The (110) facet of cubic K2GeF6 (5.8 Å thick film) was studied in r²SCAN+D3(BJ), where its electron affinity equals 1.56 eV. Within GW (G₀W₀@PBEsol), Ag3AsS4 [Pmn2_1] is found to have a calculated gap between filled and empty levels of 0.959 eV. Nb5IrRh4 [P4/mmm] was studied in r²SCAN+D3(BJ), where its volume equals 15.5 Å³/atom. As substituting for S (site 1 of 4) in Mo4S4Se3Te [P1] (1 in 8) was studied in r²SCAN+D3(BJ)-ATM, where its substitution energy equals 1.69 eV.